{"compound": "free-standing (110)-cut membrane of rutile-structured TiO2 (P42/mnm) comprising 6 cationic layers", "system": "2×1 cell, bare, doped with 1 N for O and 1 F for O per 38 Å² cell, dopants in the second cation layer", "method": "PBEsol on r²SCAN+rVV10 geometries", "remark": "not checked against measurements", "N doping energy relative to HF and NH3 as reactants and H2O as product [eV per N]": 1.509, "dopant-induced shift in the vacuum-level step ΔE_vac (dopant side minus far side) [eV]": 0.00}